Simulation summary

According to r2SCAN+SOC, Pd8 Pt1 Te6 (P1) (far configuration) has a DOS within ~0.4 eV of E_F of 0.532 states/eV per atom.
According to r2SCAN meta-GGA, Cr1 Cu3 Pd3 (P63/m) (remark: not the ground state) has a DOS within ~0.4 eV of E_F of 0.692 states/eV per atom, a near-E_F spin polarization of 44.76 %, a G_H of 46.55 GPa, an aggregate Young's modulus Y (VRH) of 127.1 GPa, an elastic modulus C11 of 236.4 GPa and an elastic modulus C12 of 139.3 GPa.
According to r2SCAN meta-GGA, Y4In5Se3 (C2/m) has a DOS within ~0.4 eV of E_F of 0.382 states/eV per atom.
At the r2SCAN-L level, a tin-for-aluminum substitution (next to 6 Al, 3 Ta and 3 Zr) in Al2 C4 Ta3 Zr3 (P3m1) (site fraction 1/6) shows a DOS within ~0.4 eV of E_F of 0.315 states/eV per atom.
According to HISS, F5 O1 Ti2 (Imm2) (remark: doubtful: the cells may differ in a second way, such as a distortion that only some of them made, so their differences needn't come from the stated change) has a DOS within ~0.4 eV of E_F of 0.170 states/eV per atom and a highest spin magnetic moment among all atomic sites of 0.380 μ_B.
According to HSE06 hybrid DFT, Nb2WMo4 (Fmm2) has a DOS within ~0.4 eV of E_F of 0.443 states/eV per atom.
At the DFT (PBEsol) level, Al1 Co1 Ti1 (P63/mmc) shows a DOS within ~0.4 eV of E_F of 0.370 states/eV per atom, a G_H of 64.20 GPa, an aggregate Young's modulus Y (VRH) of 170.2 GPa, an elastic modulus C11 of 284.8 GPa, an elastic modulus C12 of 131.6 GPa and an elastic modulus C13 of 83.26 GPa.
According to DFT (PBEsol), an iron-for-nickel substitution (site 2 of 2) in Al4 Cu1 Ni2 (C2/m) (25% Fe substitution) has a DOS within ~0.4 eV of E_F of 0.355 states/eV per atom.
At the DFT (PBEsol) level, Co1 Hf1 Si1 (Pnma) shows a DOS within ~0.4 eV of E_F of 0.685 states/eV per atom.
According to HSE06 hybrid DFT, C1 Si5 (P2/m) has a DOS within ~0.4 eV of E_F of 0.051 states/eV per atom.
At the r2SCAN+rVV10 level, a neutral tellurium vacancy (site 3 of 5) in Hf1 Pd4 Se5 Te5 (P3m1) (45-atom host supercell) shows a DOS within ~0.4 eV of E_F of 0.396 states/eV per atom.
At the r2SCAN meta-GGA level, a rhodium-for-palladium substitution in F8 La1 Pd2 (C2/m) (site fraction 1/6) (remark: doubtful: the cells may be in different spin or electronic states, so their differences needn't come from the stated change) shows a DOS within ~0.4 eV of E_F of 0.108 states/eV per atom.